Calculated properties

When the (001) facet of LaBiO4 (No. 15) (8.3 Å thick layer) is calculated with BLYP, the electron affinity is 4.58 eV. When Nb3Mo3PbGe (R3) is calculated with vdW-DF3-opt1, the density of states within about 0.4 eV of the Fermi level is 0.492 states/eV per atom. When the (100) facet of IrBiS (No. 29) (12.3 Å thick layer) is calculated with r2SCAN+rVV10+SOC, the electron affinity is 4.50 eV. We ran r2SCAN meta-GGA on As_Al in Hf3AlN (No. 63) (substituted fraction x = 1/6) and found that its density of states within about 0.4 eV of the Fermi level is 0.444 states/eV per atom. When the (100) facet of Rh2Pt (No. 139) (9.5 Å thick layer) is calculated with HSE06 hybrid DFT, the work function is 4.88 eV. When Mg2Cd4S2Te3Se (No. 5) is calculated with r2SCAN meta-GGA, the mean distance from Se to its 6 nearest neighbours is 2.900 Å and the mean distance from Te to its 6 nearest neighbours is 2.978 Å. When the (001) facet of Mg3MoN3 (No. 63) (4.4 Å thick layer) is calculated with DFT (PBEsol), the electron affinity is 2.92 eV. When Pt2CoPdNi4Si4 (No. 107) is calculated with PET-OMat-S (machine-learned potential), the bulk modulus is 200 GPa. When the (101) facet of VMo4GeSi2 (No. 140) (10.8 Å thick layer) is calculated with BLYP (remark: doubtful: it includes the strain energy of another functional's geometry), the surface energy is 1.43 J/m2. We ran HSE06 hybrid DFT on the (001) facet of RhSb (No. 62) (15.8 Å thick layer) (remark: doubtful: it includes the strain energy of another functional's geometry) and found that its surface energy is 1.07 J/m2. When the (10-10) facet of LiZrSe2 (No. 164) (9.6 Å thick layer) is calculated with r2SCAN meta-GGA, the work function is 4.49 eV. We ran HSE06 hybrid DFT on Cd_Ga in Y2Ir3GaSi4 (No. 115) (substituted fraction x = 1/4) and found that its density of states within about 0.4 eV of the Fermi level is 0.356 states/eV per atom.